DFT results

formula, space group, system, theory, work function [eV]
LaRhAs, No. 109, "(101) surface plane, outermost layer La, subsurface As", r2SCAN, 2.74
SrCo2Al9, P6/mmm, "(11-20) surface, ending in half a plane of Al over 2 Al and SrCo2Al3", r2SCAN, 4.06
CaCu3O4, No. 223, "(111) surface plane, outermost layer Ca, subsurface Cu3O4", r2SCAN, 3.36
Sr2Au3InGe4, No. 115, "(001) surface plane, outermost layer a half-occupied layer of AuIn, subsurface Ge", r2SCAN, 4.25
ScRh6P4, No. 174, "(20-21) surface plane, outermost layer P, subsurface RhP2", r2SCAN, 4.68
LiIrB, No. 70, "(011) surface plane, outermost layer Li, subsurface Ir", r2SCAN, 3.40
Li2RhAl, No. 216, "(100) surface plane, outermost layer LiRh, subsurface LiAl", r2SCAN, 3.47
Y5Al4, No. 12, "(001) surface plane, outermost layer Y, subsurface Al", r2SCAN, 2.66
Ba2Pt, No. 166, "(0001) surface plane, outermost layer Ba, subsurface Pt", r2SCAN+rVV10, 2.62
Eu3Bi2S4F4, I4/mmm, "(103) surface, ending in S (out of SF) over Bi, F (out of SF) and Eu", r2SCAN+rVV10, 3.88
FeIr2, No. 63, "(010) surface plane, outermost layer Ir, subsurface Ir", r2SCAN, 5.42
cubic Laves phase GdMg2, -, "(110) surface plane, outermost layer GdMg, subsurface Mg", r2SCAN, 3.31
Hf2Ta2C3, C2/m, "(001) surface, ending in Ta over C", r2SCAN, 3.89
Cu4Ti7S16, No. 160, "(10-11) surface plane, outermost layer Cu, subsurface 3 S", r2SCAN, 5.41
Ta3Pd2, No. 139, "(101) surface plane, outermost layer Ta, subsurface Pd, Ta and Ta", r2SCAN, 3.81
Ru2Sn3, P-4c2, "(100) surface, ending in Sn over 2 Ru", r2SCAN, 4.57
ThCr2Si2-type ScCo2Si2, -, "(001) surface plane, outermost layer Si, subsurface 2 Co", r2SCAN, 4.57
TaW, Pm-3m, "(110) surface, ending in TaW over TaW", r2SCAN, 4.85
beta-NbH, -, "(001) surface plane, outermost layer Nb, subsurface H", r2SCAN, 4.58
ScRhZn4, No. 216, "(110) surface plane, outermost layer ScRhZn2, subsurface 2 Zn", r2SCAN, 3.96
Cu5Sc5O13, No. 1, "(100) surface plane, outermost layer O, subsurface Sc", r2SCAN, 6.38
Ti5MoC6, No. 12, "(10-1) surface plane, outermost layer Ti5MoC6, subsurface Ti5MoC6", r2SCAN, 4.03
Hf2Ga, No. 140, "(110) surface plane, outermost layer Hf, subsurface 2 Ga", r2SCAN, 3.44
La3Au3Bi4, No. 220, "(100) surface plane, outermost layer 2 Bi, subsurface La2Au2", r2SCAN+rVV10, 3.87